First-principles data

Ba$_3$Nb$_2$TiO$_9$ (P$\bar{3}$m1, No. 164), pressurized to 10 GPa; DFT (r2SCAN); a: 5.657 Å; unit-cell parameter c: 6.932 Å; crystallographic density D$_x$: 6.826 g/cm3; avg. NN distance r$_{NN}$: 2.160 Å; smallest first-neighbour distance of oxygen: 1.986 Å; first-shell O bond distance (max.): 2.020 Å
MoP (P6$_3$/mmc, No. 194), (0001) biaxial strain, ε = -1%; DFT (r2SCAN); a: 3.198 Å; unit-cell parameter c: 6.444 Å; crystallographic density D$_x$: 7.387 g/cm3; avg. NN distance r$_{NN}$: 2.450 Å; smallest first-neighbour distance of molybdenum: 2.450 Å; first-shell Mo bond distance (max.): 2.450 Å [lab value: unstrained MoP (hexagonal, P-6m2): density = 7.34 g/cm³ (298 K)]
MnNi$_2$Al$_3$ (P4/mmm, No. 123); DFT (r2SCAN); a: 2.815 Å; unit-cell parameter c: 9.407 Å; crystallographic density D$_x$: 5.642 g/cm3; avg. NN distance r$_{NN}$: 2.505 Å
MoGeO$_4$ (P$\bar{4}$2$_1$m, No. 113); DFT (r2SCAN); a: 4.524 Å; unit-cell parameter c: 6.105 Å; crystallographic density D$_x$: 6.181 g/cm3; avg. NN distance r$_{NN}$: 1.920 Å
TaFePt$_2$ (I4/mmm, No. 139), parallel magnetic moments; DFT (PBEsol); a: 3.828 Å; unit-cell parameter c: 7.897 Å; crystallographic density D$_x$: 18.00 g/cm3; avg. NN distance r$_{NN}$: 2.706 Å
Al$_2$Se$_3$S$_2$ (Cm, No. 8), -2% uniaxial deformation along [010]; hybrid DFT (HSE06); a: 10.51 Å; length of lattice vector b: 6.100 Å; unit-cell parameter c: 7.407 Å; crystallographic density D$_x$: 3.474 g/cm3; avg. NN distance r$_{NN}$: 2.320 Å; smallest first-neighbour distance of selenium: 2.437 Å
ZnSe (R3m), +1% biaxial strain in the (0001) plane; hybrid DFT (HSE06); a: 4.068 Å; unit-cell parameter c: 39.31 Å; crystallographic density D$_x$: 5.107 g/cm3; avg. NN distance r$_{NN}$: 2.474 Å; smallest first-neighbour distance of zinc: 2.471 Å; first-shell Zn bond distance (max.): 2.483 Å [lab value: unstrained ZnSe (cubic, F-43m): density = 5.3 g/cm³]
InAl$_5$P$_2$As$_4$ (P3m1, No. 156), (0001) biaxial strain, ε = -0.5%; hybrid DFT (HSE06); a: 3.990 Å; unit-cell parameter c: 19.74 Å; crystallographic density D$_x$: 3.730 g/cm3; avg. NN distance r$_{NN}$: 2.426 Å; smallest first-neighbour distance of aluminum: 2.371 Å; first-shell Al bond distance (max.): 2.456 Å
Mn$_3$GeSn$_2$ (P6/mmm, No. 191), spin-unpolarized; DFT (r2SCAN); a: 5.024 Å; unit-cell parameter c: 4.514 Å; crystallographic density D$_x$: 7.992 g/cm3; avg. NN distance r$_{NN}$: 2.569 Å
BaZrPd2Sb2 (P-3m1); DFT (r2SCAN); a: 4.580 Å; unit-cell parameter c: 8.239 Å; crystallographic density D$_x$: 7.597 g/cm3; avg. NN distance r$_{NN}$: 2.883 Å; smallest first-neighbour distance of antimony: 2.727 Å; first-shell Sb bond distance (max.): 3.510 Å
ZrTi$_2$S (Cmcm, No. 63); DFT (r2SCAN); a: 3.489 Å; length of lattice vector b: 9.680 Å; unit-cell parameter c: 7.754 Å; crystallographic density D$_x$: 5.555 g/cm3; avg. NN distance r$_{NN}$: 2.556 Å
Pr2CrGa2 (C2/m); DFT (PBE); a: 11.29 Å; length of lattice vector b: 4.478 Å; unit-cell parameter c: 10.96 Å; conventional unit-cell parameter β: 119.2 deg